When ZrAl<sub>2</sub>Si(100) surface (space group I4/mmm) (9.6 Å slab) is calculated with HSE06, the WF is 4.45 eV.
We ran LDA on a (001) slab of MoRu<sub>6</sub> (roughly 12 Å in thickness, a {210} face of the cubic parent, outermost ruthenium substituted with nickel) and found that its WF is 4.86 eV.
When a (010) slab of Ni<sub>2</sub>SnSb (≈10-Å-thick layer with the outermost Sn substituted by Ge, indices in the ordered crystal's lattice basis) is calculated with HISS (remark: doubtful: the k-mesh, or the interpolation on it, may be too coarse), the WF is 4.65 eV.
We ran PBEsol on the (100) surface of SrRu2Ge2 (space group I4/mmm) (4.3 Å film) and found that its WF is 3.95 eV.
When ThCr2Si2-type SrCo<sub>2</sub>Si<sub>2</sub>(100) surface (space group I4/mmm) (5.8 Å slab) is calculated with r²SCAN, the WF is 3.66 eV.
When SrRu<sub>2</sub>O<sub>6</sub>(10-11) surface (space group P-31m) (10.2 Å slab) is calculated with PBEsol, the WF is 4.92 eV.
When a substitutional vanadium impurity at the Ta site in a sheet of Ta<sub>2</sub>CS<sub>2</sub> (substituted fraction x = 1/14) is calculated with rev-vdW-DF2 (remark: doubtful), the WF is 5.60 eV.
When a (010) slab of TiTaO<sub>4</sub> (≈11-Å-thick layer with the outermost O substituted by S, indices in the ordered crystal's lattice basis) is calculated with r²SCAN, the WF is 5.23 eV.
We ran r²SCAN on Ta<sub>2</sub>NbC<sub>3</sub>(001) surface (space group Cmcm) (6.7 Å slab) and found that its WF is 3.47 eV.
We ran PBEsol on U<sub>3</sub>Si(101) surface (space group I4/mcm) (4.8 Å slab) and found that its WF is 3.68 eV.
We ran PBEsol on the (110) surface of Y2Cu2Ga (space group Cmmm) (7.7 Å film) and found that its WF is 3.04 eV.
When Rh<sub>3</sub>Ga<sub>2</sub>Al<sub>2</sub>(0001) surface (space group R-3m) (20.2 Å slab) is calculated with HISS+SOC, the WF is 4.79 eV.
We ran WC on the (11-20) surface of Ba2PtPdGa6 (space group R-3m) (6.5 Å film) and found that its WF is 3.37 eV.
We ran optPBE-vdW on the (010) surface of RhPtGe2 (space group Pmn21) (11.1 Å film) and found that its WF is 4.87 eV.
When the (100) surface of LaRhAgGa2 (space group P4/nmm) (4.3 Å film) is calculated with r²SCAN, the WF is 3.78 eV.
We ran r²SCAN on LaNiCuSi<sub>2</sub>(100) surface (space group I-4m2) (4.1 Å slab) and found that its WF is 3.56 eV.
When TiCoNi<sub>2</sub>Si<sub>2</sub>(100) surface (space group P2<sub>1</sub>/m) (11.4 Å slab) is calculated with HISS, the WF is 4.75 eV.
We ran r²SCAN on the (0001) surface of Ta2WCo9 (space group P-3m1) (12.4 Å film) and found that its WF is 5.05 eV.
We ran HSE06 on TiV<sub>2</sub>Cr(110) surface (space group P4/mmm) (6.2 Å slab) and found that its WF is 4.74 eV.
We ran PBEsol on MnFe<sub>3</sub>Co<sub>2</sub>(010) surface (space group Cmmm) (6.0 Å slab) and found that its WF is 4.95 eV.
We ran PBEsol on a (11-20) slab of SrRh<sub>2</sub>Zn (≈11-Å-thick layer with the outermost Rh substituted by Ir, indices in the ordered crystal's lattice basis) and found that its WF is 3.97 eV.
When the (001) surface of Au2Cu (space group I4/mmm) (17.2 Å film) is calculated with LDA, the WF is 5.37 eV.
We ran rMS-RPBEl on ordered SrMg<sub>0.5</sub>Zn<sub>0.5</sub>(110) surface (space group P4/mmm) (11.0 Å slab) and found that its WF is 2.47 eV.
We ran r²SCAN on Y<sub>6</sub>AuAg<sub>5</sub>(001) surface (space group P2/m) (7.6 Å slab) and found that its WF is 3.31 eV.